Simulation summary

r2SCAN gives H_i near the a-ZrO₂/a-Al₂O₃ interface (0.3 Å from interface 2 in a-Al₂O₃, bonded to 1 O for q = +1 and to 2 Zr for q = -1) (remark: one site in one model; one charge is only metastable; the H stays a proton, with its electrons on the stack's own atoms; its depth differs with its charge; the same calculation in HSE06 missed its lab check) a transition level above valence band of amorphous ZrO2 (+1/0) of 4.53 eV.